Formula	Symmetry	Case	Functional	¹⁴N Fermi contact hyperfine constant [MHz]	¹⁴N dipolar HFCC A_dip (A∥ = A_iso + 2A_dip) [MHz]	Quadrupolar coupling constant C_Q for nitrogen-14 [MHz]	∫(ρ↑ − ρ↓) dV over the atom's Voronoi cell [electrons]
beta-trisilicon tetranitride	P63/m	B dopant on a Si site (B_{Si}), charge 0, spin 1/2, about Cs symmetry, nucleus: N with 3 Si at 1.74 to 1.75 Å, 2.81 Å from the atom with the most spin, mean of 2 alike	PBEsol on HSE06 geometries	3.68	4.85	-1.41	0.092